Computed values

With transition-state theory on ωB97M-V//r2SCAN+rVV10, we obtain for HfCl4 adsorbed on a full inhibitor layer of aniline (bound by aniline + NH2* → C6H6N* + NH3; 3.8 per nm²), less one molecule per cell, on aminated m-HfO2(001) with 3.8 bridging NH2/nm² and 3.8 bridging OH/nm² (1.06 nm² of surface per supercell) (remark: not checked against measurements; the slab has a lower form; with estimated vibrations) an Arrhenius desorption activation energy of the intact molecule at 250 °C of 2.38 eV, a log10(k_des/s⁻¹) for molecular desorption at 150 °C of -10.0, a log10(k_des/s⁻¹) for molecular desorption at 250 °C of -4.6 and a log10(k_des/s⁻¹) for molecular desorption at 350 °C of -0.9.